Relaxed structures from a DFT study of an adlayer of atomic C on Ir(100)

They can include metastable forms and reference structures, such as a clean host or a free molecule. Learned potentials proposed many of the starting structures, and made any amorphous part.

A slab (C14Ir80), relaxed in rev-vdW-DF2 with the first 48 atoms held:
94
Lattice="10.9144 0 0 0 10.9144 0 0 0 22.5" pbc="T T F"
Ir 0 0 6
Ir 2.729 0 6
Ir 5.457 0 6
Ir 8.186 0 6
Ir 0 2.729 6
Ir 2.729 2.729 6
Ir 5.457 2.729 6
Ir 8.186 2.729 6
Ir 0 5.457 6
Ir 2.729 5.457 6
Ir 5.457 5.457 6
Ir 8.186 5.457 6
Ir 0 8.186 6
Ir 2.729 8.186 6
Ir 5.457 8.186 6
Ir 8.186 8.186 6
Ir 1.364 1.364 7.929
Ir 4.093 1.364 7.929
Ir 6.822 1.364 7.929
Ir 9.55 1.364 7.929
Ir 1.364 4.093 7.929
Ir 4.093 4.093 7.929
Ir 6.822 4.093 7.929
Ir 9.55 4.093 7.929
Ir 1.364 6.822 7.929
Ir 4.093 6.822 7.929
Ir 6.822 6.822 7.929
Ir 9.55 6.822 7.929
Ir 1.364 9.55 7.929
Ir 4.093 9.55 7.929
Ir 6.822 9.55 7.929
Ir 9.55 9.55 7.929
Ir 0 0 9.859
Ir 2.729 0 9.859
Ir 5.457 0 9.859
Ir 8.186 0 9.859
Ir 0 2.729 9.859
Ir 2.729 2.729 9.859
Ir 5.457 2.729 9.859
Ir 8.186 2.729 9.859
Ir 0 5.457 9.859
Ir 2.729 5.457 9.859
Ir 5.457 5.457 9.859
Ir 8.186 5.457 9.859
Ir 0 8.186 9.859
Ir 2.729 8.186 9.859
Ir 5.457 8.186 9.859
Ir 8.186 8.186 9.859
Ir 1.393 4.122 11.713
Ir 4.111 4.077 11.736
Ir 9.548 4.097 11.737
Ir 4.061 6.788 11.718
Ir 4.091 9.538 11.75
Ir 6.817 9.619 11.735
Ir 9.564 9.551 11.736
Ir 1.375 1.361 11.833
Ir 6.819 1.361 11.841
Ir 9.512 1.379 11.847
Ir 6.805 4.02 11.751
Ir 1.339 6.845 11.76
Ir 9.56 6.812 11.812
Ir 1.373 9.54 11.798
Ir 4.134 1.383 11.893
Ir 6.819 6.795 11.855
C 5.473 1.347 13.309
C 8.187 1.367 13.285
C 3.926 6.489 13.627
C 6.716 3.764 13.705
C 1.544 4.226 13.652
C 6.823 9.865 13.697
Ir 10.737 0.016 13.79
Ir 10.801 2.795 13.815
Ir 8.163 5.209 13.828
Ir 8.204 8.355 13.816
Ir 2.921 10.89 13.798
C 1.381 1.294 13.944
C 6.915 6.803 13.948
Ir 0.027 8.208 13.867
Ir 5.442 8.264 13.901
Ir 2.939 2.745 13.977
Ir 0.048 5.522 14.033
Ir 2.737 8.104 14.018
Ir 5.424 5.321 14.323
Ir 8.213 2.698 14.795
C 9.642 4.191 14.773
Ir 2.721 5.407 14.797
C 1.215 6.992 14.818
C 3.888 9.531 14.831
C 9.733 9.498 14.758
Ir 5.444 10.863 14.796
Ir 8.219 10.908 14.802
Ir 5.484 2.662 14.898
C 4 3.926 15.28
C 6.876 1.312 15.618

A slab (C14Ir80), relaxed in rev-vdW-DF2 with the first 48 atoms held:
94
Lattice="10.9144 0 0 0 10.9144 0 0 0 22.5" pbc="T T F"
Ir 0 0 6
Ir 2.729 0 6
Ir 5.457 0 6
Ir 8.186 0 6
Ir 0 2.729 6
Ir 2.729 2.729 6
Ir 5.457 2.729 6
Ir 8.186 2.729 6
Ir 0 5.457 6
Ir 2.729 5.457 6
Ir 5.457 5.457 6
Ir 8.186 5.457 6
Ir 0 8.186 6
Ir 2.729 8.186 6
Ir 5.457 8.186 6
Ir 8.186 8.186 6
Ir 1.364 1.364 7.929
Ir 4.093 1.364 7.929
Ir 6.822 1.364 7.929
Ir 9.55 1.364 7.929
Ir 1.364 4.093 7.929
Ir 4.093 4.093 7.929
Ir 6.822 4.093 7.929
Ir 9.55 4.093 7.929
Ir 1.364 6.822 7.929
Ir 4.093 6.822 7.929
Ir 6.822 6.822 7.929
Ir 9.55 6.822 7.929
Ir 1.364 9.55 7.929
Ir 4.093 9.55 7.929
Ir 6.822 9.55 7.929
Ir 9.55 9.55 7.929
Ir 0 0 9.859
Ir 2.729 0 9.859
Ir 5.457 0 9.859
Ir 8.186 0 9.859
Ir 0 2.729 9.859
Ir 2.729 2.729 9.859
Ir 5.457 2.729 9.859
Ir 8.186 2.729 9.859
Ir 0 5.457 9.859
Ir 2.729 5.457 9.859
Ir 5.457 5.457 9.859
Ir 8.186 5.457 9.859
Ir 0 8.186 9.859
Ir 2.729 8.186 9.859
Ir 5.457 8.186 9.859
Ir 8.186 8.186 9.859
Ir 1.391 4.127 11.722
Ir 4.111 4.075 11.728
Ir 9.557 4.101 11.74
Ir 4.059 6.795 11.722
Ir 4.085 9.543 11.74
Ir 9.563 9.537 11.736
Ir 1.393 1.357 11.829
Ir 6.829 1.357 11.819
Ir 9.468 1.365 11.762
Ir 1.337 6.848 11.777
Ir 6.829 6.793 11.829
Ir 9.561 6.812 11.803
Ir 1.373 9.539 11.803
Ir 6.82 9.632 11.762
Ir 4.11 1.368 11.867
Ir 6.818 4.076 11.867
C 5.431 1.247 13.277
C 6.939 2.755 13.277
C 1.522 4.316 13.649
C 3.872 6.664 13.649
C 9.172 1.277 13.71
C 6.91 9.929 13.71
Ir 10.771 0.037 13.839
Ir 8.222 5.252 13.812
Ir 8.148 8.329 13.84
Ir 2.934 10.88 13.812
C 1.44 1.322 13.932
Ir 2.911 2.804 13.914
Ir 10.799 2.805 13.87
Ir 5.383 5.275 13.914
C 6.864 6.746 13.932
Ir 10.886 8.213 13.876
Ir 5.38 8.301 13.87
Ir 0.019 5.525 14.168
Ir 2.659 8.168 14.164
Ir 5.5 2.685 14.773
Ir 8.241 2.704 14.81
Ir 2.741 5.446 14.761
C 9.682 9.418 14.793
Ir 5.482 10.859 14.81
C 9.552 4.267 14.903
C 1.175 7.012 14.885
C 3.919 9.548 14.901
Ir 8.23 10.871 14.94
C 4.137 4.049 15.13
C 6.829 1.357 15.632

A slab (C14Ir80), relaxed in rev-vdW-DF2 with the first 48 atoms held:
94
Lattice="10.9144 0 0 0 10.9144 0 0 0 22.5" pbc="T T F"
Ir 0 0 6
Ir 2.729 0 6
Ir 5.457 0 6
Ir 8.186 0 6
Ir 0 2.729 6
Ir 2.729 2.729 6
Ir 5.457 2.729 6
Ir 8.186 2.729 6
Ir 0 5.457 6
Ir 2.729 5.457 6
Ir 5.457 5.457 6
Ir 8.186 5.457 6
Ir 0 8.186 6
Ir 2.729 8.186 6
Ir 5.457 8.186 6
Ir 8.186 8.186 6
Ir 1.364 1.364 7.929
Ir 4.093 1.364 7.929
Ir 6.822 1.364 7.929
Ir 9.55 1.364 7.929
Ir 1.364 4.093 7.929
Ir 4.093 4.093 7.929
Ir 6.822 4.093 7.929
Ir 9.55 4.093 7.929
Ir 1.364 6.822 7.929
Ir 4.093 6.822 7.929
Ir 6.822 6.822 7.929
Ir 9.55 6.822 7.929
Ir 1.364 9.55 7.929
Ir 4.093 9.55 7.929
Ir 6.822 9.55 7.929
Ir 9.55 9.55 7.929
Ir 0 0 9.859
Ir 2.729 0 9.859
Ir 5.457 0 9.859
Ir 8.186 0 9.859
Ir 0 2.729 9.859
Ir 2.729 2.729 9.859
Ir 5.457 2.729 9.859
Ir 8.186 2.729 9.859
Ir 0 5.457 9.859
Ir 2.729 5.457 9.859
Ir 5.457 5.457 9.859
Ir 8.186 5.457 9.859
Ir 0 8.186 9.859
Ir 2.729 8.186 9.859
Ir 5.457 8.186 9.859
Ir 8.186 8.186 9.859
Ir 9.562 1.345 11.737
Ir 4.099 4.102 11.712
Ir 4.009 6.804 11.749
Ir 9.538 9.547 11.739
Ir 4.094 9.567 11.736
Ir 1.414 1.332 11.833
Ir 1.361 4.128 11.818
Ir 6.795 4.113 11.76
Ir 9.549 4.108 11.763
Ir 1.349 6.804 11.842
Ir 6.803 6.839 11.818
Ir 9.598 6.809 11.766
Ir 6.826 9.56 11.806
Ir 4.101 1.418 11.852
Ir 6.824 1.391 11.88
Ir 1.35 9.489 11.86
C 5.444 1.788 13.242
C 1.333 5.426 13.29
C 1.327 8.158 13.302
Ir 8.255 2.837 13.723
Ir 2.735 2.935 13.749
C 3.744 6.729 13.716
C 9.838 6.706 13.742
C 9.653 1.437 13.797
Ir 5.276 5.293 13.804
Ir 5.219 8.129 13.822
Ir 8.374 8.21 13.806
Ir 2.721 10.647 13.807
Ir 10.894 10.711 13.845
C 1.522 1.351 13.942
Ir 0.067 2.901 13.853
C 6.786 6.911 13.915
Ir 8.175 5.44 13.989
Ir 5.495 10.834 14.046
Ir 8.161 0.062 14.245
C 4.161 3.801 14.755
Ir -0.001 5.381 14.761
Ir 2.726 5.376 14.799
Ir 2.68 8.138 14.823
Ir 10.894 8.147 14.825
C 4.112 9.633 14.806
C 9.47 9.603 14.835
Ir 5.91 2.828 14.943
C 6.693 0.974 15.164
C 7.484 3.986 15.151
C 1.329 6.719 15.549

A slab (C16Ir80), relaxed in rev-vdW-DF2 with the first 48 atoms held:
96
Lattice="10.9144 0 0 0 10.9144 0 0 0 22.5" pbc="T T F"
Ir 0 0 6
Ir 2.729 0 6
Ir 5.457 0 6
Ir 8.186 0 6
Ir 0 2.729 6
Ir 2.729 2.729 6
Ir 5.457 2.729 6
Ir 8.186 2.729 6
Ir 0 5.457 6
Ir 2.729 5.457 6
Ir 5.457 5.457 6
Ir 8.186 5.457 6
Ir 0 8.186 6
Ir 2.729 8.186 6
Ir 5.457 8.186 6
Ir 8.186 8.186 6
Ir 1.364 1.364 7.929
Ir 4.093 1.364 7.929
Ir 6.822 1.364 7.929
Ir 9.55 1.364 7.929
Ir 1.364 4.093 7.929
Ir 4.093 4.093 7.929
Ir 6.822 4.093 7.929
Ir 9.55 4.093 7.929
Ir 1.364 6.822 7.929
Ir 4.093 6.822 7.929
Ir 6.822 6.822 7.929
Ir 9.55 6.822 7.929
Ir 1.364 9.55 7.929
Ir 4.093 9.55 7.929
Ir 6.822 9.55 7.929
Ir 9.55 9.55 7.929
Ir 0 0 9.859
Ir 2.729 0 9.859
Ir 5.457 0 9.859
Ir 8.186 0 9.859
Ir 0 2.729 9.859
Ir 2.729 2.729 9.859
Ir 5.457 2.729 9.859
Ir 8.186 2.729 9.859
Ir 0 5.457 9.859
Ir 2.729 5.457 9.859
Ir 5.457 5.457 9.859
Ir 8.186 5.457 9.859
Ir 0 8.186 9.859
Ir 2.729 8.186 9.859
Ir 5.457 8.186 9.859
Ir 8.186 8.186 9.859
Ir 4.117 4.082 11.694
Ir 9.522 4.126 11.685
Ir 1.396 6.805 11.724
Ir 9.655 6.854 11.734
Ir 4.11 9.524 11.683
Ir 9.543 9.545 11.744
Ir 1.43 1.372 11.786
Ir 1.323 4.116 11.833
Ir 6.768 6.798 11.804
Ir 1.35 9.471 11.8
Ir 6.826 9.591 11.756
Ir 4.091 1.32 11.936
Ir 6.843 1.372 11.886
Ir 9.506 1.353 11.861
Ir 4.058 6.813 11.923
Ir 6.849 4.087 11.975
C 5.421 1.2 13.321
C 2.628 6.767 13.269
C 6.992 2.766 13.398
Ir 8.372 5.621 13.722
C 10.015 6.894 13.66
C 6.94 9.735 13.71
C 1.845 1.251 13.799
Ir 2.888 2.953 13.798
Ir 10.518 3.025 13.821
C 1.239 4.267 13.815
C 1.22 9.175 13.752
Ir 2.968 10.505 13.81
Ir 0.179 0.084 13.852
C 9.363 1.189 13.865
Ir 5.15 5.287 13.851
C 6.646 6.633 13.906
Ir 5.323 8.258 13.869
Ir 8.15 8.198 14.314
Ir 5.46 2.659 14.772
C 9.151 4.188 14.811
Ir 2.593 5.413 14.841
Ir 5.555 10.787 14.845
Ir 10.799 5.498 14.909
Ir 2.632 8.077 14.863
Ir 10.787 8.267 14.938
Ir 8.322 10.715 14.899
Ir 8.212 2.452 15.007
C 4.11 4.093 15.067
C 4.103 9.406 15.118
C 6.79 1.233 15.644
C 1.293 6.784 15.682
C 9.181 9.134 15.7

A slab (C16Ir80), relaxed in rev-vdW-DF2 with the first 48 atoms held:
96
Lattice="10.9144 0 0 0 10.9144 0 0 0 22.5" pbc="T T F"
Ir 0 0 6
Ir 2.729 0 6
Ir 5.457 0 6
Ir 8.186 0 6
Ir 0 2.729 6
Ir 2.729 2.729 6
Ir 5.457 2.729 6
Ir 8.186 2.729 6
Ir 0 5.457 6
Ir 2.729 5.457 6
Ir 5.457 5.457 6
Ir 8.186 5.457 6
Ir 0 8.186 6
Ir 2.729 8.186 6
Ir 5.457 8.186 6
Ir 8.186 8.186 6
Ir 1.364 1.364 7.929
Ir 4.093 1.364 7.929
Ir 6.822 1.364 7.929
Ir 9.55 1.364 7.929
Ir 1.364 4.093 7.929
Ir 4.093 4.093 7.929
Ir 6.822 4.093 7.929
Ir 9.55 4.093 7.929
Ir 1.364 6.822 7.929
Ir 4.093 6.822 7.929
Ir 6.822 6.822 7.929
Ir 9.55 6.822 7.929
Ir 1.364 9.55 7.929
Ir 4.093 9.55 7.929
Ir 6.822 9.55 7.929
Ir 9.55 9.55 7.929
Ir 0 0 9.859
Ir 2.729 0 9.859
Ir 5.457 0 9.859
Ir 8.186 0 9.859
Ir 0 2.729 9.859
Ir 2.729 2.729 9.859
Ir 5.457 2.729 9.859
Ir 8.186 2.729 9.859
Ir 0 5.457 9.859
Ir 2.729 5.457 9.859
Ir 5.457 5.457 9.859
Ir 8.186 5.457 9.859
Ir 0 8.186 9.859
Ir 2.729 8.186 9.859
Ir 5.457 8.186 9.859
Ir 8.186 8.186 9.859
Ir 4.116 4.082 11.686
Ir 9.523 4.136 11.681
Ir 1.393 6.803 11.729
Ir 9.653 6.855 11.73
Ir 4.113 9.518 11.679
Ir 1.432 1.372 11.78
Ir 9.519 1.36 11.834
Ir 1.326 4.112 11.829
Ir 6.763 6.793 11.818
Ir 1.328 9.461 11.835
Ir 9.509 9.546 11.803
Ir 4.086 1.327 11.893
Ir 6.851 1.373 11.869
Ir 4.055 6.786 11.902
Ir 6.75 9.556 11.907
Ir 6.857 4.088 11.968
C 5.414 1.175 13.283
C 2.627 6.765 13.273
C 8.184 9.481 13.255
C 7.001 2.766 13.393
C 10.096 6.836 13.639
Ir 8.382 5.652 13.723
Ir 0.227 0.098 13.836
C 1.907 1.227 13.805
C 9.411 1.168 13.841
Ir 2.903 2.94 13.787
Ir 10.52 3.016 13.796
C 1.254 4.237 13.82
C 1.11 9.143 13.805
Ir 2.992 10.475 13.787
Ir 5.169 5.265 13.854
Ir 5.24 8.155 13.863
C 6.64 6.629 14.017
Ir 5.481 2.61 14.748
Ir 7.953 8.101 14.659
Ir 5.643 10.71 14.661
C 9.118 4.166 14.771
Ir 2.61 5.4 14.829
Ir 10.813 5.455 14.914
Ir 2.582 8.081 14.854
Ir 8.408 10.65 14.934
Ir 8.235 2.405 14.969
C 4.139 4.053 15.031
Ir 10.672 8.222 14.999
C 4.163 9.376 15.036
C 6.887 1.038 15.523
C 1.276 6.765 15.651
C 9.152 9.079 15.909

A slab (C16Ir80), relaxed in rev-vdW-DF2 with the first 48 atoms held:
96
Lattice="10.9144 0 0 0 10.9144 0 0 0 22.5" pbc="T T F"
Ir 0 0 6
Ir 2.729 0 6
Ir 5.457 0 6
Ir 8.186 0 6
Ir 0 2.729 6
Ir 2.729 2.729 6
Ir 5.457 2.729 6
Ir 8.186 2.729 6
Ir 0 5.457 6
Ir 2.729 5.457 6
Ir 5.457 5.457 6
Ir 8.186 5.457 6
Ir 0 8.186 6
Ir 2.729 8.186 6
Ir 5.457 8.186 6
Ir 8.186 8.186 6
Ir 1.364 1.364 7.929
Ir 4.093 1.364 7.929
Ir 6.822 1.364 7.929
Ir 9.55 1.364 7.929
Ir 1.364 4.093 7.929
Ir 4.093 4.093 7.929
Ir 6.822 4.093 7.929
Ir 9.55 4.093 7.929
Ir 1.364 6.822 7.929
Ir 4.093 6.822 7.929
Ir 6.822 6.822 7.929
Ir 9.55 6.822 7.929
Ir 1.364 9.55 7.929
Ir 4.093 9.55 7.929
Ir 6.822 9.55 7.929
Ir 9.55 9.55 7.929
Ir 0 0 9.859
Ir 2.729 0 9.859
Ir 5.457 0 9.859
Ir 8.186 0 9.859
Ir 0 2.729 9.859
Ir 2.729 2.729 9.859
Ir 5.457 2.729 9.859
Ir 8.186 2.729 9.859
Ir 0 5.457 9.859
Ir 2.729 5.457 9.859
Ir 5.457 5.457 9.859
Ir 8.186 5.457 9.859
Ir 0 8.186 9.859
Ir 2.729 8.186 9.859
Ir 5.457 8.186 9.859
Ir 8.186 8.186 9.859
Ir 6.845 1.404 11.726
Ir 4.113 4.11 11.732
Ir 9.523 4.123 11.71
Ir 1.374 6.819 11.745
Ir 9.566 6.855 11.722
Ir 9.498 1.31 11.837
Ir 1.329 1.354 11.817
Ir 4.174 1.365 11.771
Ir 1.339 4.093 11.755
Ir 4.074 6.802 11.81
Ir 6.785 6.812 11.759
Ir 4.093 9.559 11.821
Ir 6.898 9.59 11.809
Ir 6.849 4.076 11.936
Ir 1.356 9.51 11.898
Ir 9.546 9.547 11.859
C 5.549 9.69 13.19
C 6.905 2.612 13.306
C 8.169 9.51 13.326
C 10.896 9.56 13.328
C 4.426 1.16 13.723
C 1.251 4.11 13.732
C 9.688 7.026 13.677
C 9.401 1.041 13.828
C 1.249 1.28 13.823
Ir 2.907 2.742 13.792
Ir 10.548 2.828 13.763
Ir 5.404 5.289 13.848
Ir 8.203 5.58 13.786
Ir 2.764 10.876 13.841
Ir 2.629 8.174 13.923
Ir 2.673 5.46 14.191
Ir 5.377 7.984 14.193
Ir 10.81 5.461 14.473
C 9.181 4.116 14.664
Ir 8.165 8.05 14.746
Ir 5.432 2.578 14.764
C 4.134 4.135 14.78
C 6.688 6.571 14.752
Ir 10.909 10.901 14.78
Ir 8.178 2.407 14.875
Ir 10.901 8.161 14.863
Ir 5.366 10.694 14.906
C 1.536 6.85 14.968
C 3.876 9.222 14.966
Ir 8.162 10.672 15.004
C 6.769 1.13 15.59
C 9.483 9.366 15.71

A slab (C16Ir80), relaxed in rev-vdW-DF2 with the first 48 atoms held:
96
Lattice="10.9144 0 0 0 10.9144 0 0 0 22.5" pbc="T T F"
Ir 0 0 6
Ir 2.729 0 6
Ir 5.457 0 6
Ir 8.186 0 6
Ir 0 2.729 6
Ir 2.729 2.729 6
Ir 5.457 2.729 6
Ir 8.186 2.729 6
Ir 0 5.457 6
Ir 2.729 5.457 6
Ir 5.457 5.457 6
Ir 8.186 5.457 6
Ir 0 8.186 6
Ir 2.729 8.186 6
Ir 5.457 8.186 6
Ir 8.186 8.186 6
Ir 1.364 1.364 7.929
Ir 4.093 1.364 7.929
Ir 6.822 1.364 7.929
Ir 9.55 1.364 7.929
Ir 1.364 4.093 7.929
Ir 4.093 4.093 7.929
Ir 6.822 4.093 7.929
Ir 9.55 4.093 7.929
Ir 1.364 6.822 7.929
Ir 4.093 6.822 7.929
Ir 6.822 6.822 7.929
Ir 9.55 6.822 7.929
Ir 1.364 9.55 7.929
Ir 4.093 9.55 7.929
Ir 6.822 9.55 7.929
Ir 9.55 9.55 7.929
Ir 0 0 9.859
Ir 2.729 0 9.859
Ir 5.457 0 9.859
Ir 8.186 0 9.859
Ir 0 2.729 9.859
Ir 2.729 2.729 9.859
Ir 5.457 2.729 9.859
Ir 8.186 2.729 9.859
Ir 0 5.457 9.859
Ir 2.729 5.457 9.859
Ir 5.457 5.457 9.859
Ir 8.186 5.457 9.859
Ir 0 8.186 9.859
Ir 2.729 8.186 9.859
Ir 5.457 8.186 9.859
Ir 8.186 8.186 9.859
Ir 4.075 4.08 11.655
Ir 9.577 4.085 11.709
Ir 4.084 9.583 11.705
Ir 9.538 9.553 11.699
Ir 9.521 1.334 11.85
Ir 1.393 1.398 11.798
Ir 6.826 4.078 11.844
Ir 1.375 6.757 11.754
Ir 6.787 6.797 11.757
Ir 1.337 9.45 11.758
Ir 6.798 1.385 11.887
Ir 4.052 6.85 11.867
Ir 9.642 6.858 11.857
Ir 6.833 9.63 11.86
Ir 4.128 1.358 11.985
Ir 1.352 4.106 11.988
C 8.216 1.464 13.292
C 5.471 1.365 13.424
C 1.336 5.543 13.35
Ir 10.824 2.551 13.75
C 6.679 6.676 13.75
C 1.382 9.118 13.69
Ir 3.056 3.082 13.831
C 6.878 3.969 13.832
Ir 5.171 5.211 13.814
Ir 8.475 5.346 13.769
C 3.888 6.951 13.835
C 9.886 7.147 13.841
Ir 8.079 8.088 13.779
Ir 5.292 8.514 13.798
Ir 10.735 10.722 13.761
Ir 2.571 10.792 13.775
C 1.685 1.668 13.894
C 7.102 9.872 13.858
C 9.952 4.038 14.679
Ir 8.296 2.879 14.781
C 4.061 9.942 14.794
Ir 5.732 0.002 14.947
Ir 8.381 0.22 14.918
Ir 5.544 2.77 14.941
Ir 2.727 5.598 14.907
Ir 10.894 5.739 14.9
Ir 2.838 8.323 14.916
Ir 0.13 8.395 15.05
C 4.005 4.061 15.227
C 9.708 9.779 15.197
C 6.972 1.493 15.651
C 1.439 6.949 15.713

A slab (C18Ir80), relaxed in rev-vdW-DF2 with the first 48 atoms held:
98
Lattice="10.9144 0 0 0 10.9144 0 0 0 22.5" pbc="T T F"
Ir 0 0 6
Ir 2.729 0 6
Ir 5.457 0 6
Ir 8.186 0 6
Ir 0 2.729 6
Ir 2.729 2.729 6
Ir 5.457 2.729 6
Ir 8.186 2.729 6
Ir 0 5.457 6
Ir 2.729 5.457 6
Ir 5.457 5.457 6
Ir 8.186 5.457 6
Ir 0 8.186 6
Ir 2.729 8.186 6
Ir 5.457 8.186 6
Ir 8.186 8.186 6
Ir 1.364 1.364 7.929
Ir 4.093 1.364 7.929
Ir 6.822 1.364 7.929
Ir 9.55 1.364 7.929
Ir 1.364 4.093 7.929
Ir 4.093 4.093 7.929
Ir 6.822 4.093 7.929
Ir 9.55 4.093 7.929
Ir 1.364 6.822 7.929
Ir 4.093 6.822 7.929
Ir 6.822 6.822 7.929
Ir 9.55 6.822 7.929
Ir 1.364 9.55 7.929
Ir 4.093 9.55 7.929
Ir 6.822 9.55 7.929
Ir 9.55 9.55 7.929
Ir 0 0 9.859
Ir 2.729 0 9.859
Ir 5.457 0 9.859
Ir 8.186 0 9.859
Ir 0 2.729 9.859
Ir 2.729 2.729 9.859
Ir 5.457 2.729 9.859
Ir 8.186 2.729 9.859
Ir 0 5.457 9.859
Ir 2.729 5.457 9.859
Ir 5.457 5.457 9.859
Ir 8.186 5.457 9.859
Ir 0 8.186 9.859
Ir 2.729 8.186 9.859
Ir 5.457 8.186 9.859
Ir 8.186 8.186 9.859
Ir 4.163 1.384 11.744
Ir 9.508 4.051 11.695
Ir 1.294 1.364 11.784
Ir 6.85 1.37 11.831
Ir 9.506 1.356 11.78
Ir 6.778 4.05 11.848
Ir 4.037 4.124 11.806
Ir 6.824 6.803 11.803
Ir 9.596 6.787 11.783
Ir 1.385 6.851 11.829
Ir 1.393 9.537 11.82
Ir 4.106 9.553 11.768
Ir 1.279 4.138 11.869
Ir 4.123 6.85 11.866
Ir 6.886 9.618 11.859
Ir 9.54 9.564 11.958
C 2.738 5.563 12.631
C 8.24 0.066 12.851
C 6.741 2.725 13.296
C 0.076 9.466 13.356
C 5.528 9.56 13.366
C 4.554 1.217 13.65
C 9.689 6.576 13.711
Ir 2.87 0.069 13.777
C 1.214 1.288 13.773
Ir 8.226 5.177 13.782
C 6.842 6.604 13.827
Ir 10.432 2.69 13.92
Ir 2.632 2.795 13.933
C 1.05 4.161 13.864
Ir 5.366 5.272 13.919
Ir 1.37 7.994 14.328
Ir 4.102 8.411 14.302
Ir 6.894 8.469 14.384
Ir 9.638 8.42 14.595
Ir 2.74 5.341 14.688
C 9.973 0.997 14.794
Ir 5.218 2.712 14.809
C 4.271 6.605 14.801
Ir 0.511 10.665 14.892
Ir 5.399 10.87 14.899
Ir 8.275 0.101 14.999
Ir 7.845 2.808 14.966
Ir 10.802 5.377 14.967
C 2.574 9.392 14.975
C 9.342 4.064 15.145
C 3.648 3.73 15.387
C 0.07 7.231 15.542
C 6.707 1.288 15.559
C 8.151 9.143 15.629

A slab (C18Ir80), relaxed in rev-vdW-DF2 with the first 48 atoms held:
98
Lattice="10.9144 0 0 0 10.9144 0 0 0 22.5" pbc="T T F"
Ir 0 0 6
Ir 2.729 0 6
Ir 5.457 0 6
Ir 8.186 0 6
Ir 0 2.729 6
Ir 2.729 2.729 6
Ir 5.457 2.729 6
Ir 8.186 2.729 6
Ir 0 5.457 6
Ir 2.729 5.457 6
Ir 5.457 5.457 6
Ir 8.186 5.457 6
Ir 0 8.186 6
Ir 2.729 8.186 6
Ir 5.457 8.186 6
Ir 8.186 8.186 6
Ir 1.364 1.364 7.929
Ir 4.093 1.364 7.929
Ir 6.822 1.364 7.929
Ir 9.55 1.364 7.929
Ir 1.364 4.093 7.929
Ir 4.093 4.093 7.929
Ir 6.822 4.093 7.929
Ir 9.55 4.093 7.929
Ir 1.364 6.822 7.929
Ir 4.093 6.822 7.929
Ir 6.822 6.822 7.929
Ir 9.55 6.822 7.929
Ir 1.364 9.55 7.929
Ir 4.093 9.55 7.929
Ir 6.822 9.55 7.929
Ir 9.55 9.55 7.929
Ir 0 0 9.859
Ir 2.729 0 9.859
Ir 5.457 0 9.859
Ir 8.186 0 9.859
Ir 0 2.729 9.859
Ir 2.729 2.729 9.859
Ir 5.457 2.729 9.859
Ir 8.186 2.729 9.859
Ir 0 5.457 9.859
Ir 2.729 5.457 9.859
Ir 5.457 5.457 9.859
Ir 8.186 5.457 9.859
Ir 0 8.186 9.859
Ir 2.729 8.186 9.859
Ir 5.457 8.186 9.859
Ir 8.186 8.186 9.859
Ir 9.492 1.33 11.72
Ir 1.391 1.392 11.776
Ir 4.129 1.364 11.818
Ir 6.847 4.02 11.834
Ir 4.091 4.124 11.772
Ir 9.604 4.094 11.835
Ir 6.822 6.776 11.794
Ir 4.058 9.54 11.782
Ir 6.851 9.578 11.821
Ir 9.484 9.626 11.845
Ir 6.862 1.324 11.929
Ir 1.414 4.147 11.929
Ir 4.08 6.812 11.86
Ir 9.538 6.822 11.865
Ir 1.385 6.864 11.873
Ir 1.359 9.544 11.872
C 2.719 5.525 12.75
C 8.194 0.059 12.899
C 5.375 1.231 13.309
C 0.014 4.32 13.337
C 5.492 9.499 13.332
C 10.905 9.728 13.302
C 6.974 2.797 13.361
C 10.746 6.904 13.418
Ir 10.656 2.39 13.732
Ir 2.942 2.775 13.819
Ir 8.206 5.203 13.843
C 6.869 6.612 13.842
C 1.489 1.402 13.882
Ir 5.426 5.234 13.893
Ir 2.793 10.851 13.863
Ir 4.154 8.297 14.298
Ir 6.936 8.462 14.336
Ir 9.679 8.478 14.264
Ir 1.444 7.772 14.451
Ir 0.234 0.016 14.82
Ir 5.463 2.666 14.792
Ir 2.774 5.331 14.817
Ir 5.312 10.859 14.796
Ir 10.709 5.51 14.893
C 4.392 6.515 14.893
C 2.596 9.27 14.945
C 9.645 1.322 15.037
Ir 8.177 2.767 15.004
Ir 8.197 0.004 15.08
C 3.809 3.682 15.284
C 9.152 4.424 15.376
C 6.679 1.193 15.561
C 8.301 8.997 15.557
C 1.401 6.351 15.784
